As measured, bulk CaF2 (fluorite, Fm-3m) has a band gap of 12.0 eV. HSE06@PBE predicts that the (010) surface plane of CaF2 (Pmc21) (4.2 Å thick layer) has a theoretical band gap Eg of 8.4 eV.
Experiment gives bulk GaAs (phase not stated) a band gap of 1.5 eV (onset of fitted square-root DOS curve after zero-loss subtraction, EELS). PBE0@PBE gives the (10-10) surface plane of 2H-GaAs (14.0 Å thick layer) a theoretical band gap Eg of 2.0 eV.
PBEsol gives the (010) surface plane of In3PAsSb (Cm) (6.5 Å thick layer) a theoretical band gap Eg of 0.3 eV.
PBE0@PBE gives a slab cut parallel to the (10-10) plane of CdSe (about 15 Å thick, with tellurium in place of the outermost selenium) a theoretical band gap Eg of 2.0 eV.